First-principles data

rVV10 predicts that a neutral H_i center in W2C [#162] (W-rich case, periodic cell with 27 atoms) (remark: doubtful: it includes the strain energy of another functional's geometry) has a formation energy of 0.7 eV.